DFT results

When LiIrSSe (space group No. 160) is calculated with MS-PBEl, the harmonic mean of the directional hole effective masses is 1.047 m_0.
When indium hafnium antimonide (InHfSb) (space group No. 129) is calculated with HSE06 hybrid DFT, the average DOS within approximately ±0.2 eV of the Fermi level is 0.262 states/eV per atom, the elastic constant C11 is 89.52 GPa, the elastic constant C12 is 100.1 GPa, the elastic constant C13 is 49.23 GPa, the elastic constant C33 is 170.4 GPa and the elastic constant C44 is 37.71 GPa.
We ran r2SCAN meta-GGA on tin germanide (Sn3Ge5) (space group No. 8) and found that its average DOS within approximately ±0.2 eV of the Fermi level is 0.040 states/eV per atom.
When lutetium gallium telluride (Lu2GaTe) (space group No. 166) is calculated with DFT (PBEsol), the formation energy is -0.84 eV/atom.
When intermetallic WCo2 (space group No. 63) is calculated with LAK (remark: doubtful: it includes the strain energy of another functional's geometry), the formation energy is 0.48 eV/atom.
When intermetallic Rh3Ag (space group No. 65) is calculated with PET-OMAD-S (machine-learned potential), the formation energy is 0.24 eV/atom.
When intermetallic HfRhPtZn (space group No. 119) is calculated with MACE-MPA-0 (machine-learned potential), the softest optical mode frequency at q = 0 (negative if unstable) is 113.0 cm^-1.
We ran r2SCAN meta-GGA on CaB2S4 (space group No. 66) and found that its softest optical mode frequency at q = 0 (negative if unstable) is 87.85 cm^-1, its lattice thermal conductivity (κ_xx + κ_yy + κ_zz)/3 at 300 K is 9.139 W/(m K) and its mean κ_lat of the monoisotopic crystal at T = 300 K is 9.489 W/(m K).